Computed values

Compound  System  Method  Remark  Result
gas-phase reaction MoCpEt(CO)3 → MoCpEt(CO)2 + CO  -  a collision-limit estimate on r²SCAN-D4//PBE0-D3(BJ)  not checked against measurements  log10 k∞ (s⁻¹), upper bound, 200 °C 4.7; log10 k∞ (s⁻¹), upper bound, 300 °C 7.0; log10 k∞ (s⁻¹), upper bound, 400 °C 8.6
gas-phase reaction TaF5 → TaF4 + F  -  a collision-limit estimate on PBE0-D3(BJ)  not checked against measurements  log10 k∞ (s⁻¹), upper bound, 200 °C -44.6; log10 k∞ (s⁻¹), upper bound, 300 °C -33.7; log10 k∞ (s⁻¹), upper bound, 400 °C -26.0
the gas-phase reaction BMe3(NMe3) → BMe3 + NMe3  -  a collision-limit estimate on ωB97M-V//PBE0-D3(BJ)  not checked against measurements  log10 k∞ (s⁻¹), upper bound, 200 °C 12.6
gas-phase reaction TiF3(OH) → TiF2(OH) + F  -  a collision-limit estimate on ωB97M(2)//PBE0-D3(BJ)  not checked against measurements  log10 k∞ (s⁻¹), upper bound, 200 °C -43.7; log10 k∞ (s⁻¹), upper bound, 300 °C -33.1; log10 k∞ (s⁻¹), upper bound, 400 °C -25.6
gas-phase reaction CrO2 → CrO + O  -  a collision-limit estimate on CCSD(T)//PBE0-D3(BJ)  not checked against measurements; a large T1 diagnostic  log10 k∞ (s⁻¹), upper bound, 200 °C -40.7; log10 k∞ (s⁻¹), upper bound, 300 °C -30.6; log10 k∞ (s⁻¹), upper bound, 400 °C -23.6
gas-phase reaction GeMe3(dmp) → GeMe3 + dmp  dmp: 3-dimethylaminopropyl  a collision-limit estimate on ωB97M-V//PBE0-D3(BJ)  not checked against measurements  log10 k∞ (s⁻¹), upper bound, 200 °C -15.3; log10 k∞ (s⁻¹), upper bound, 300 °C -9.0; log10 k∞ (s⁻¹), upper bound, 400 °C -4.6
gas-phase reaction Fe(CO)3 → Fe(CO)2 + CO  -  a collision-limit estimate on r²SCAN-D4//PBE0-D3(BJ)  not checked against measurements  log10 k∞ (s⁻¹), upper bound, 200 °C -2.9; log10 k∞ (s⁻¹), upper bound, 300 °C 0.7; log10 k∞ (s⁻¹), upper bound, 400 °C 3.1
gas-phase reaction P(iPr)3 → P(iPr)2 + iPr  -  a collision-limit estimate on PBE0-D3(BJ)  not checked against measurements  log10 k∞ (s⁻¹), upper bound, 200 °C -7.9; log10 k∞ (s⁻¹), upper bound, 300 °C -2.9; log10 k∞ (s⁻¹), upper bound, 400 °C 0.5
gas-phase reaction Ir(CO)3 → Ir(CO)2 + CO  -  a collision-limit estimate on r²SCAN-D4//PBE0-D3(BJ)  not checked against measurements; spin-orbit coupling is treated only roughly  log10 k∞ (s⁻¹), upper bound, 200 °C -2.5; log10 k∞ (s⁻¹), upper bound, 300 °C 0.8; log10 k∞ (s⁻¹), upper bound, 400 °C 3.1
gas-phase reaction Ge(vinyl)Cl3 → GeCl3 + vinyl  -  a collision-limit estimate on PBE0-D3(BJ)  not checked against measurements  log10 k∞ (s⁻¹), upper bound, 200 °C -18.4; log10 k∞ (s⁻¹), upper bound, 300 °C -11.9; log10 k∞ (s⁻¹), upper bound, 400 °C -7.3
gas-phase reaction Mg(NEt2)2 → Mg(NEt2) + NEt2  -  a collision-limit estimate on ωB97M-V//PBE0-D3(BJ)  not checked against measurements  log10 k∞ (s⁻¹), upper bound, 200 °C -14.4; log10 k∞ (s⁻¹), upper bound, 300 °C -8.5; log10 k∞ (s⁻¹), upper bound, 400 °C -4.3
gas-phase reaction SiH2Me2 → SiHMe2 + H  -  a collision-limit estimate on ωB97M(2)//PBE0-D3(BJ)  not checked against measurements  log10 k∞ (s⁻¹), upper bound, 200 °C -26.3; log10 k∞ (s⁻¹), upper bound, 300 °C -18.7; log10 k∞ (s⁻¹), upper bound, 400 °C -13.4
the gas-phase reaction SbH2(SiMe3) → SbH2 + SiMe3  -  a collision-limit estimate on CCSD(T)//PBE0-D3(BJ)  not checked against measurements  log10 k∞ (s⁻¹), upper bound, 200 °C -10.3; log10 k∞ (s⁻¹), upper bound, 300 °C -5.4; log10 k∞ (s⁻¹), upper bound, 400 °C -2.0
gas-phase reaction Pd(PF3)4 → Pd(PF3)3 + PF3  -  a collision-limit estimate on r²SCAN-D4//PBE0-D3(BJ)  not checked against measurements  log10 k∞ (s⁻¹), upper bound, 200 °C 10.3; log10 k∞ (s⁻¹), upper bound, 300 °C 12.2
the gas-phase reaction SnH3(tBu) → SnH3 + tBu  -  a collision-limit estimate on ωB97M-V//PBE0-D3(BJ)  not checked against measurements  log10 k∞ (s⁻¹), upper bound, 200 °C -7.5; log10 k∞ (s⁻¹), upper bound, 300 °C -2.9; log10 k∞ (s⁻¹), upper bound, 400 °C 0.4
the gas-phase reaction Ni(C2Me2)(CO)3 → Ni(CO)3 + butyne  C2Me2: 2-butyne, butyne: 2-butyne  a collision-limit estimate on PBE0-D3(BJ)  not checked against measurements; at the collision or kT/h limit  log10 k∞ (s⁻¹), upper bound, 400 °C 13.1
gas-phase reaction SiBr(OMe)3 → Si(OMe)3 + Br  -  a collision-limit estimate on PBE0-D3(BJ)  not checked against measurements  log10 k∞ (s⁻¹), upper bound, 200 °C -29.0; log10 k∞ (s⁻¹), upper bound, 300 °C -20.9; log10 k∞ (s⁻¹), upper bound, 400 °C -15.3
gas-phase reaction PCl3 → PCl2 + Cl  -  a collision-limit estimate on CCSD(T)//PBE0-D3(BJ)  not checked against measurements  log10 k∞ (s⁻¹), upper bound, 200 °C -17.1; log10 k∞ (s⁻¹), upper bound, 300 °C -11.1; log10 k∞ (s⁻¹), upper bound, 400 °C -7.0
gas-phase reaction As(SMe)3 → As(SMe)2 + SMe  -  a collision-limit estimate on ωB97M-V//PBE0-D3(BJ)  not checked against measurements  log10 k∞ (s⁻¹), upper bound, 200 °C -6.9; log10 k∞ (s⁻¹), upper bound, 300 °C -2.4; log10 k∞ (s⁻¹), upper bound, 400 °C 0.8
gas-phase reaction Pb(NH2)4 → Pb(NH2)3 + NH2  -  a collision-limit estimate on r²SCAN-D4//PBE0-D3(BJ)  not checked against measurements  log10 k∞ (s⁻¹), upper bound, 200 °C 0.3; log10 k∞ (s⁻¹), upper bound, 300 °C 3.4; log10 k∞ (s⁻¹), upper bound, 400 °C 5.6
gas-phase reaction ZrF4(NMe3) → ZrF4 + NMe3  -  a collision-limit estimate on ωB97M(2)//PBE0-D3(BJ)  not checked against measurements  log10 k∞ (s⁻¹), upper bound, 200 °C 5.8; log10 k∞ (s⁻¹), upper bound, 300 °C 8.0; log10 k∞ (s⁻¹), upper bound, 400 °C 9.5
gas-phase reaction Ti(iBu)(OMe)3 → Ti(OMe)3 + iBu  -  a collision-limit estimate on ωB97M-V//PBE0-D3(BJ)  not checked against measurements  log10 k∞ (s⁻¹), upper bound, 200 °C -2.1; log10 k∞ (s⁻¹), upper bound, 300 °C 2.1; log10 k∞ (s⁻¹), upper bound, 400 °C 5.1
the gas-phase reaction HfI(OMe)3 → HfI(OMe)2 + OMe  -  a collision-limit estimate on CCSD(T)//PBE0-D3(BJ)  not checked against measurements  log10 k∞ (s⁻¹), upper bound, 200 °C -36.7; log10 k∞ (s⁻¹), upper bound, 300 °C -26.9; log10 k∞ (s⁻¹), upper bound, 400 °C -19.9
the gas-phase reaction Ru(EtCp)(dmpd) → Ru(dmpd) + EtCp  dmpd: 2,4-dimethylpentadienyl  a collision-limit estimate on r²SCAN-D4//PBE0-D3(BJ)  not checked against measurements  log10 k∞ (s⁻¹), upper bound, 200 °C -33.4; log10 k∞ (s⁻¹), upper bound, 300 °C -23.7; log10 k∞ (s⁻¹), upper bound, 400 °C -16.9